DFT results

hexagonal MnYO₃ (P6₃cm), temperature: 300
functional: Boltzmann equation in PET-OMat, on a structure that the potential relaxed and DFT didn't
average phonon broadening relative to mode frequency at 300 K from the BTE with a machine-learning force field: 2.29 %
MLIP-BTE fraction of phonon thermal conductivity arising from intermode tunneling at 300 K: 6.29 %
4ph share of the total scattering rate of heat-carrying phonons at 300 K (phonon BTE with an ML potential): 4.3 %
MLIP-BTE mean free path Λ50 at 50% thermal conductivity accumulation at 300 K: 62.3 nm

orthorhombic NiTi₃C (Cmcm), temperature: 300
functional: Boltzmann equation in PET-MAD, on a structure that the potential relaxed and DFT didn't
average phonon broadening relative to mode frequency at 300 K from the BTE with a machine-learning force field: 0.63 %
MLIP-BTE fraction of phonon thermal conductivity arising from intermode tunneling at 300 K: 1.15 %
4ph share of the total scattering rate of heat-carrying phonons at 300 K (phonon BTE with an ML potential): 4.1 %
MLIP-BTE mean free path Λ50 at 50% thermal conductivity accumulation at 300 K: 32.4 nm